Simulation summary

DFT (r2SCAN) gives Sc₆Mg₂CO [No. 225] a R(450 nm) of 44 %, a R(550 nm) of 44 %, a R(633 nm) of 46 % and a R(650 nm) of 45 %. r2SCAN+rVV10 gives Zr₆CI₁₄ [No. 64] an effective mass of electrons along the crystallographic a axis of 0.74 m_e, a conduction-band effective mass along b of 0.92 m_e and an electron mass parallel to the c-axis of 1.8 m_e. DFT (r2SCAN) predicts that TiAgAl2 [P4/mmm] has a resistivity–mean free path product along the worst axis of 13.4 ×10⁻¹⁶ Ω m². DFT (r2SCAN) predicts that TiPd4Sn [C2/m] has an elastic constant C11 of 230 GPa, an elastic constant C12 of 158 GPa, an elastic constant C13 of 119 GPa, an elastic constant C22 of 205 GPa, an elastic constant C23 of 161 GPa and an elastic constant C33 of 193 GPa.